Simulation summary

Crystal & Case & Theory & Remark & Isotropic ⁹¹Zr hyperfine coupling a [MHz] \\
\hline
monoclinic ZrO2 & H_i–F_i, charge -1, spin 1/2, about C1 symmetry, nucleus: Zr with 7 O at 2.05 to 2.28 Å, 5.74 Å from the atom with the most spin & hybrid DFT (HSE06) & hardly checked against measurements for such a metal; this charge is never the stable one; much of the isotropic part may be the PAW potential's error; the isotropic part is numerically unsure by about 3 MHz; the orbital term is left out, and may be large; the isotropic part lacks core polarization & -5.87 \\